Simulation summary

atomic H adsorbed on Si-terminated CoSi2(111) precovered with 4.0 (Cp) per nm² (1.49 nm² surface supercell) was studied in rev-vdW-DF2, where its net charge of the adsorbed species by Bader analysis equals -0.29 e, its ΔWF on adsorption equals 0.00 eV and its maximum harmonic vibrational wavenumber of the adsorbate equals 1893 cm^-1.
atomic H adsorbed on Ir(111) precovered with 1.9 (MeCp) per nm² (1.61 nm² surface supercell) was studied in rev-vdW-DF2, where its net charge of the adsorbed species by Bader analysis equals -0.11 e, its ΔWF on adsorption equals 0.01 eV and its maximum harmonic vibrational wavenumber of the adsorbate equals 2093 cm^-1.
Within rev-vdW-DF2, CCHC adsorbed on Ru(0001) with an O precoverage of 3.9 nm⁻² (1.02 nm² surface supercell) is found to have a net charge of the adsorbed species by Bader analysis of -0.81 e, a ΔWF on adsorption of -0.10 eV and a maximum harmonic vibrational wavenumber of the adsorbate of 3043 cm^-1.
Within r2SCAN+rVV10, TiCl4 adsorbed on GaN(10-10), with one NH2 on each top Ga and one H on each top N (coverage 1.01 per nm², intact) is found to have a net charge of the adsorbed species by Bader partitioning of -0.24 e and a vacuum-level change caused by the adsorbate of 1.83 eV.
tricarbonyl(2,3-dimethylbutadiene)ruthenium adsorbed on Mo(110), with half a layer of O in threefold hollows (2×1) (adsorbed without dissociation, 0.89/nm²) was studied in r2SCAN+rVV10 (remark: at best metastable, as a reacted form is lower in r2SCAN+rVV10), where its net charge of the adsorbed species by Bader partitioning equals -1.27 e and its adsorbate-induced work-function shift, Δφ equals -0.95 eV.
Within rev-vdW-DF2, CNH on the Si-terminated IrSi(011) surface (axes b < a < c) is found to have a net charge of the adsorbed species by Bader analysis of -0.74 e, an adsorption-induced work function shift Δφ for a surface area of 1.57 nm² per adsorbate of -0.21 eV and a maximum harmonic vibrational wavenumber of the adsorbate of 3349 cm^-1.
C2H4 on Al-precovered (9.3 nm⁻²), Al-terminated RuAl(100) (1.07 nm² surface supercell) was studied in rev-vdW-DF2, where its net charge of the adsorbed species by Bader analysis equals -1.35 e, its ΔWF on adsorption equals -0.11 eV and its maximum harmonic vibrational wavenumber of the adsorbate equals 2950 cm^-1.
Within rev-vdW-DF2, the cyclic adsorbate cyclo[C(C)CCHCHCH] on a Rh(211) slab is found to have a net charge of the adsorbed species by Bader analysis of -0.68 e, an adsorption-induced work function shift Δφ for a surface area of 1.07 nm² per adsorbate of -0.51 eV and a maximum harmonic vibrational wavenumber of the adsorbate of 3096 cm^-1.